Calculated properties

Calculations on NaYZnN2 [I4mm] with PET-OMAD-S (machine-learned potential) yield a formation energy from the elements of -0.6 eV atom⁻¹.
With DFT (PBEsol), we obtain for ordered Ge0.875Si0.125 [Pmn21] an a-axis lattice constant of 3.981 Å, a cell parameter along the b axis of 13.09 Å and a unit-cell edge length c of 6.871 Å.
Calculations on the (10-10) surface of Be2GaTi3 [P-3m1] (7.3 Å film) with DFT (PBEsol) yield a mean NN distance of 2.455 Å, a film thickness t from the outermost nuclear positions of 5.723 Å and a shortest interatomic distance of 2.390 Å.
Calculations on InAlPSb [P3m1] with DFT (PBEsol) yield a bulk modulus B of 53 GPa.
Calculations on B incorporated on the C sublattice (BC) (site 2 of 5) in GeSi5C5Sn [P3m1] (with 5% boron) with DFT (PBE) yield an a-axis lattice constant of 3.257 Å, a unit-cell edge length c of 16.82 Å, a ⟨d⟩ from the doped site to its 4 NNs of 2.050 Å and an atomic volume change ΔΩ/Ω0 of 0.719 %.
Calculations on Ge substituting for Si in C11b NbSi2 [I4/mmm] (1 in 18) with DFT (PBEsol) yield a substitution energy E_sub of 0.3 eV.
With DFT (PBE), we obtain for Fe2Co3Ni3 [P-4m2] a N(E) within ~0.4 eV of EF of 0.883 states/eV per atom, a spin polarisation in the vicinity of the Fermi level of -52.32 % and a maximum site-projected spin moment of 2.759 μ_B.
With DFT (PBE), we obtain for the (11-20) face of Al2AsBi [R3m] (8.6-Å-thick slab) a conduction band minimum below the vacuum level of 3.9 eV.
With PBE+D3(BJ)+U, we obtain for Si incorporated on the B sublattice (SiB) in w-BN (1 in every 18 substituted) (remark: doubtful) a total magnetization of the cell of 0.187 μ_B and a maximum site-projected spin moment of 0.014 μ_B.
Calculations on AgAu4CuSn6 [R3] with RPBE yield a N(E) within ~0.4 eV of EF of 0.359 states/eV per atom.
With DFT (r2SCAN), we obtain for the (100) face of FeNiB2 [Pmn21] (4.6-Å-thick slab) (remark: doubtful) a WF of 5.1 eV.
Calculations on the (111) face of L12 PdAu3 (9.3-Å-thick slab) with PET-MAD-S 1.6 (machine-learned potential) yield a surface energy per unit area of 1.1 J m-2.
With DFT (PBEsol), we obtain for a sheet of HfSn2S3Se3 (remark: doubtful) a conduction band minimum below the vacuum level of 5.5 eV.
Calculations on the (11-20) surface of PdFe [R-3m] (8.1 Å film) with DFT (PBE) yield a N(E) within ~0.2 eV of EF of 0.879 states/eV per atom, a spin polarisation in the vicinity of the Fermi level of -69.22 % and a maximum site-projected spin moment of 3.024 μ_B.
Calculations on the (10-10) face of MgS [P63mc] (3.5-Å-thick slab) with DFT (r2SCAN) yield a calculated band gap of 1.5 eV.
With DFT (PBE), we obtain for the (110) face of CsCl-type LaZn (8.0-Å-thick slab) a surface energy per unit area of 0.8 J m-2.
With DFT (PBEsol), we obtain for the (110) surface of rock-salt PbSe [Fm-3m] (8.6 Å film) a calculated lowest direct bandgap of 1.065 eV. Experimentally, bulk PbSe (rocksalt, Fm-3m) has a smallest direct gap of 0.29 eV (300 K, direct).
Calculations on a sheet of As4P3Br3 [Cm] (1 layer thick) with PET-MAD-S 1.6+D3(BJ) (machine-learned potential) yield a formation energy from the elements of 0.0 eV atom⁻¹.
With SCAN, we obtain for the neutral Sc vacancy (VSc) in ScInAl2N4 [P3m1] (32-atom supercell, referenced to the pure elements) (remark: doubtful: it includes the strain energy of another functional's geometry) a formation energy E_f of 9.5 eV.
With MACE-MPA-0 (machine-learned potential), we obtain for Ga substituting for Sn in SnSi7 [P-43m] (1 in 4) a substitution energy E_sub of -0.4 eV.
Calculations on a sheet of InSbSe3 [R3m] (1 layer thick) with PBE+D4 yield a cleavage energy Ecl of 0.4 J m-2.
Calculations on BaCaZr2O6 [I-42m] with HSE03 (remark: doubtful: it includes the strain energy of another functional's geometry) yield a mixing energy relative to BaZrO3 and CaZrO3 in the I4/mcm structure of 14.40 meV per atom.
Calculations on the (001) face of Fe2Co3 [I4/mmm] (14.2-Å-thick slab) with PW91 yield a N(E) within ~0.2 eV of EF of 0.652 states/eV per atom, a spin polarisation in the vicinity of the Fermi level of -57.82 % and a maximum site-projected spin moment of 2.783 μ_B.
Calculations on the (11-20) face of Ba2OS [P3m1] (6.9-Å-thick slab) with HSE06@PBE yield a calculated lowest direct bandgap of 2.998 eV.